Simulation summary

* yttrium copper selenide (YCuSe$_{2}$) (space group P2/m, no. 10), copper self-interstitial: r²SCAN with HSE06 band edges trap level E$_{t}$ − E$_{v}$ (1+/0) 1.58 eV, trap depth E$_{c}$ − E$_{t}$ (1+/0) 0.02 eV
* nickel silicide (NiSi$_{2}$) (space group Fm$\bar{3}$m, no. 225), dilute-limit Co incorporation: r²SCAN (remark: it replaces Ni; with a chemical potential of -1.05 eV for the replaced atom) impurity solution energy relative to its pure element -1.63 eV
* magnesium aluminum oxide (Mg$_{3}$Al$_{14}$O$_{24}$) (space group Cm, no. 8), oxygen-site nitrogen, site 2a at 0.92 0 0.3: r²SCAN with HSE06 band edges N$_{unpaired}$ (q = 0) 1, N$_{unpaired}$ (q = -1) 0.00
* ZrSiO$_{4}$ (space group I4$_{1}$/amd, no. 141), silicon-site phosphorus next to the silicon vacancy: PBE0 (remark: P_Si–v_Si(+1) can rearrange into a lower defect; the host may rearrange around P_Si–v_Si(+1); P_Si–v_Si can rearrange into a lower defect; v_Si(0) can rearrange into a lower defect; the host may rearrange around v_Si(0); v_Si can rearrange into a lower defect) pair binding energy (positive means attraction) for (P$_{\mathrm{Si}}$–V$_{\mathrm{Si}}$)$^{•}$ formed from P$_{\mathrm{Si}}^{•}$ + V$_{\mathrm{Si}}^{×}$ -0.27 eV
* 2H-MoS$_{2}$ (space group P6$_{3}$/mmc, no. 194), molybdenum vacancy next to a hydrogen interstitial: HSE (remark: v_Mo–H_i(-3) may not be converged; shallow levels aren't counted) lowest stable net charge -3 e
* intermetallic La$_{2}$Ru$_{2}$Ga$_{3}$ (space group P$\bar{1}$, no. 2), (001) surface plane, top layer a half layer of Ga, then Ru: r²SCAN surface energy 1.20 J m-2
* chalcopyrite CdSiAs$_{2}$, (001) surface plane, top layer a half layer of As, then CdSi: r²SCAN surface energy 0.87 J m-2
* Ag10Si4O13 (space group P-1), B on Si's site, site 2i at 0.22 0.58 0.75: r²SCAN with HSE06 band edges (remark: further charges may be stable) N$_{unpaired}$ (q = 0) 1, N$_{unpaired}$ (q = -1) 0.00
* CdGaAsS (space group R3m, no. 160), sulfur-site nitrogen, in the growth that favours it most: r²SCAN with HSE06 band edges formation energy at the VBM for charge state 0 2.44 eV, formation energy at the VBM for charge state -1 2.48 eV
* AgNiSbS$_{3}$ (space group P2$_{1}$2$_{1}$2$_{1}$, no. 19), sulfur-site fluorine, site 4a at 0.16 0.12 0.91, in the growth that favours it most: r²SCAN with HSE06 band edges formation energy at the VBM for charge state +1 0.23 eV, formation energy at the VBM for charge state -1 2.23 eV
* PtSnSe (space group Pca21), interstitial H: HSE trap level E$_{t}$ − E$_{v}$ (1+/0) 0.64 eV, trap depth E$_{c}$ − E$_{t}$ (1+/0) 0.00 eV
* cubic ScF$_{3}$, scandium-site magnesium, in the growth that favours it most: r²SCAN with HSE06 band edges (remark: further charges may be stable) formation energy at the VBM for charge state +1 1.61 eV, formation energy at the VBM for charge state 0 1.00 eV, formation energy at the VBM for charge state -1 3.74 eV